Calculated properties

According to MACE-MPA-0 (machine-learned potential), silver replacing palladium (12-fold site) in Pd$_2$Ni (C2/m) (1 in 24) has a ΔE$_{sub}$ of 0.2 eV.

According to SevenNet-0 (machine-learned potential), boron replacing aluminum (site 3 of 3) in InGa$_4$Al$_3$N$_8$ (Cm) (1 in 9) has a ΔE$_{sub}$ of 2.5 eV.

At the HSE level, gallium replacing aluminum in Sc$_2$ZnAl$_2$ (P4/mbm) (1 in 16) shows a ΔE$_{sub}$ of -0.4 eV.

At the AM05 level, iron replacing boron (6-fold site) in magnesium tetraboride (Pnma) (1 in 32) (remark: doubtful: it includes the strain energy of another functional's geometry) shows a ΔE$_{sub}$ of 2.6 eV.